Calculated properties

## SnO1.881S0.119 in P42/mnm, random alloy
r2SCAN results
E_form: -1.7 eV/atom

## pseudowollastonite-type SrGeO3, (10-1) surface, outermost layer O, subsurface Sr
r2SCAN results
γ_surf: 0.7 J m⁻²

## IrV3O9 in C2/c, (100) surface, ending in half a plane of Ir over O, from the bulk band edges
HSE06 results
ionization energy: 7.3 eV

## monoclinic In5Co2Zr4 in P2/m, (10-1) surface, outermost layer In, subsurface In
r2SCAN results
on-site magnetic moment μ of the outermost Co atoms: 0.94 Bohr magnetons

## monoclinic La3Si3Cl2 in C2/m, (100) surface, outermost layer Cl, subsurface Cl
r²SCAN+rVV10 results
direction-averaged surface stress (tensile positive): 0.3 N/m

## monoclinic Ti3PbO7 in P21/m, Pb_Ti, reduced coordinates (0.55, 0.25, 0.9), position 2e
r²SCAN with HSE06 band edges results
remark: further charges may be stable
zero-phonon line for hole capture in charge state -2: 2.02 eV
lattice reorganization energy λ (h⁺ capture, initial q = -2): 0.88 eV
mean phonon energy of the q → q + 1 hole-capture transition with q = -2: 57 meV
classical barrier height E_b for nonradiative h⁺ capture at q = -2: 0.36 eV
luminescence band maximum for radiative capture of a hole by the defect with charge -2: 1.13 eV
emission FWHM at 300 K for hole capture in charge state -2: 0.59 eV

## cubic Ta2ZnN4 in Fd-3m, (100) surface, outermost layer a half layer of Zn, subsurface 2 N
r2SCAN results
outward relaxation of surface Zn atoms relative to the slab center: -0.63 Å

## La2Cu0.25Pd0.75O4 in I4/mmm, disordered solid solution
r2SCAN results
E_form: -2.8 eV/atom

## monoclinic HfSe2O6 in P21/c, (10-2) surface, outermost layer a half layer of HfSe2, subsurface O, from the bulk band edges
r2SCAN results
electron affinity χ: 2.5 eV

## rhombohedral SnPbTe2 in R-3m
r²SCAN+rVV10 results
calculated bandgap energy: 0.5 eV

## orthorhombic SiP2 in Pbam, Se_P, 4h position, fractional coordinates 0.04, 0.88, 0.5
r²SCAN+rVV10 with HSE06 band edges results
transition level ε(+/0) measured from the VBM: 1.82 eV
transition level ε(+/0) measured down from the CBM: 0.05 eV

## hexagonal Rb2Se2 in P-62m, (11-20) surface, outermost layer 2 Rb, subsurface Rb and 6 Se, from the bulk band edges
r²SCAN+rVV10 results
electron affinity χ: 1.8 eV

## monoclinic Y3PrS6 in P21/m, (30-1) surface, outermost layer S, subsurface 2 S, from the bulk band edges
r2SCAN results
remark: 4f levels left out
ionization energy: 6.3 eV

## Ag3NbSe2S2 in Cmm2, Nb vacancy
HSE06 results
remark: further charges may be stable
transition level ε(+/0) measured from the VBM: 0.60 eV
transition level ε(+/0) measured down from the CBM: 1.68 eV
transition level ε(0/-) measured from the VBM: 1.00 eV
transition level ε(0/-) measured down from the CBM: 1.28 eV

## cubic ordered Mg0.25Cd0.75Se in P-43m, H_i, growth conditions giving the lowest defect formation energy
r²SCAN+rVV10 with HSE06 band edges results
ΔH_f (E_F = E_VBM + E_g/2): 1.60 eV

## monoclinic ScYSe3 in C2/m, v_Se, most favourable growth environment for this defect, position 4i, (x, y, z) = (0.25, 0, 0.74)
r²SCAN+rVV10 with HSE06 band edges results
remark: further charges may be stable
formation energy E_f of the defect with charge +2 for a Fermi level at the top of the valence band: -0.20 eV
formation energy E_f of the defect with charge +1 for a Fermi level at the top of the valence band: 1.19 eV
formation energy E_f of the defect with charge 0 for a Fermi level at the top of the valence band: 2.62 eV

## monoclinic ThSO7Te in P21/c
r²SCAN+rVV10 results
monolayer IP: 8.20 eV
electron affinity of the monolayer: 3.80 eV
single-layer thickness (outermost atoms, center to center): 8.23 Å
stacking period per layer in the parent crystal: 7.02 Å
distance of closest approach between atoms of different layers: 2.97 Å

## hexagonal SnCuSm in P63mc, (10-10) surface, outermost layer CuSn, subsurface 2 Sm
r2SCAN results
outward relaxation of surface Cu atoms relative to the slab center: -0.23 Å
outward relaxation of surface Sn atoms relative to the slab center: 0.02 Å

## hexagonal YRbTe2 in P63/mmc, (10-11) surface, outermost layer a half layer of Y, subsurface Rb
r²SCAN+rVV10 results
direction-averaged surface stress (tensile positive): -0.1 N/m

## orthorhombic ordered InAs0.25P0.75 in Amm2, S_P, Wyckoff position 4d (0, 0.25, 0.62), growth conditions most favorable for the defect
r²SCAN+rVV10 with HSE06 band edges results
formation energy E_f of the defect with charge +1 for a Fermi level at the top of the valence band: -0.60 eV
formation energy E_f of the defect with charge 0 for a Fermi level at the top of the valence band: 0.49 eV

## orthorhombic CuLa2CsSe4 in Cmcm, (001) surface, outermost layer a half layer of CsCuSe, subsurface Se
r²SCAN+rVV10 results
energy of occupied surface states above the valence band maximum: 0.43 eV
direction-averaged surface stress (tensile positive): 0.2 N/m

## bronze-phase TiO2, Ta_Ti, most favourable growth environment for this defect, position 4i, (x, y, z) = (0.1, 0, 0.21)
r²SCAN with HSE06 band edges results
remark: further charges may be stable
formation energy E_f of the defect with charge +1 for a Fermi level at the top of the valence band: -3.52 eV

## cubic Y2O3 in Ia-3, F_O
PBE0 results
transition level ε(+/-) measured from the VBM: 5.47 eV

## monoclinic Mo2InBi3O12 in C2/c, H_i
r²SCAN with HSE06 band edges results
transition level ε(+/0) measured from the VBM: 3.00 eV
transition level ε(+/0) measured down from the CBM: 0.96 eV

## c-Zr3N4 in I-43d, Sc on Zr's site
r²SCAN with HSE06 band edges results
transition level ε(0/-) measured from the VBM: 0.01 eV
transition level ε(0/-) measured down from the CBM: 1.56 eV

## tetragonal TiZrPb2O6 in P4mm, Al_Ti
r²SCAN with HSE06 band edges results
remark: further charges may be stable
number of unpaired electrons in the +1 charge state: 0.00
number of unpaired electrons in the 0 charge state: 1
number of unpaired electrons in the -1 charge state: 0.00

## C40 WSi2, (10-10) surface, outermost layer a half layer of W, subsurface 2 Si
r2SCAN results
γ_surf: 2.4 J m⁻²

## tetragonal ordered Cd0.2Zn0.8Se in I-4m2, Se_Cd
r²SCAN with HSE06 band edges results
photoluminescence linewidth at 300 K for recombination of a conduction-band electron with the defect in charge state +1: 0.38 eV

## columbite-type V2NiO6, (110) surface, outermost layer VO, subsurface O, from the bulk band edges
HSE06 results
electron affinity χ: 6.0 eV

## Si2N2O in Cmc21, Al on Si's site next to a vacancy of N
HSE06 results
remark: Al_Si–v_N can rearrange into a lower defect
transition level ε(0/-) measured from the VBM: 4.18 eV
transition level ε(0/-) measured down from the CBM: 2.43 eV
transition level ε(-/2-) measured from the VBM: 4.74 eV
transition level ε(-/2-) measured down from the CBM: 1.86 eV

## orthorhombic WLiSbO6 in Pbcn, (110) surface, outermost layer LiO, subsurface O
r2SCAN results
energy of occupied surface states above the valence band maximum: 0.31 eV
bulk CBM minus lowest unoccupied surface-state energy: 0.15 eV
direction-averaged surface stress (tensile positive): -1.6 N/m

## SmZnTl in P63/mmc, (20-23) surface, ending in Zn over Sm
r2SCAN results
WF: 3.6 eV